Computed values

Sc4NiRh2Pt [No. 166]; DFT-r2SCAN; calculated E_g^SOC 0.00 eV
double perovskite Sr2NiUO6; r²SCAN+U; Curie–Weiss temperature 20 K